DFT results

SiH3(NMe2) adsorbed on amorphous SiO2 with 4.1 F per nm², adsorbed without dissociation, 0.69/nm² by RPBE-D3//r2SCAN+rVV10 (remark: not checked against measurements; one small patch, and a learned potential made the glass; the surface is metastable, as it has a lower form) => adsorption energy E_ads (negative = exothermic) -0.48 eV